DFT results

Calculations on the initial uptake of tris(acetylacetonato)ruthenium with no inhibitor on clean (0001) face of ruthenium versus the (0001) face of β-Si3N4 carrying 6.0 OH and 6.0 NH groups per square nanometer (precursor gas at 10 Pa) with transition-state theory on rev-vdW-DF2//r²SCAN+rVV10 (no better than guessing on published processes) (remark: this method missed its lab check on sticking probabilities; first steps on ideal surfaces, not a film's selectivity; the slab has a lower form; this approach missed its lab check on selectivity; uptake on Ru(0001) may be too high; uptake on hydroxylated Si3N4 may be too high) yield a log10 of the uptake rate on Ru(0001) over that on hydroxylated Si3N4 (150 °C) of 12.8, a log10 of the uptake rate on Ru(0001) over that on hydroxylated Si3N4 (250 °C) of 11.9 and a log10 of the uptake rate on Ru(0001) over that on hydroxylated Si3N4 (350 °C) of 11.2.